Calculated properties

crystal & case & theory & remark & result \\
\hline
indium gallium oxide (amorphous, 1 In per 5 Ga) & Ga atom (bonded to 5 O; 3.41 Å from the defect) at interstitial H (charge -1; as a hydroxyl; nearest metals In at 2.5 Å, Ga at 2.6 Å, Ga at 2.6 Å, In at 3.0 Å and Ga at 3.2 Å) & r²SCAN & such values missed their lab check; a learned potential made the glass; metals trap two of the electrons, and in HSE06 such forms are almost never as stable as charge +1; the sign means little, as η is near 1 & nuclear quadrupole coupling constant C_Q of ⁷¹Ga 15.9 MHz; asymmetry parameter η of the electric field gradient tensor 0.91 \\
In-Ga-Zn oxide (amorphous, 1:4:1 metal atomic ratio) & Ga atom (bonded to 5 O at 1.82 to 2.09 Å), defect-free quenched configuration #4 & HSE06 on r2SCAN geometries & such values missed their lab check; a learned potential made the glass & nuclear quadrupole coupling constant C_Q of ⁷¹Ga 20.2 MHz \\
gallium zinc oxide (amorphous, 5 Ga per 1 Zn) & Ga atom (bonded to 4 O; 2.85 Å from the defect) at an O vacancy holding one H (charge +1; as H on metal; the missing O was bonded to 3 Ga; nearest metals Ga at 1.8 Å, Ga at 2.1 Å, Ga at 2.9 Å, Ga at 3.1 Å and Ga at 3.7 Å) & r²SCAN & such values missed their lab check; a learned potential made the glass; includes a lasting rearrangement of the glass & nuclear quadrupole coupling constant C_Q of ⁷¹Ga -28.8 MHz; asymmetry parameter η of the electric field gradient tensor 0.78 \\
indium gallium oxide (amorphous, 1 In per 2 Ga) & Ga atom (bonded to 4 O at 1.85 to 1.90 Å), defect-free quenched configuration #5 & HSE06 on r2SCAN geometries & such values missed their lab check; a learned potential made the glass & nuclear quadrupole coupling constant C_Q of ⁷¹Ga 16.8 MHz \\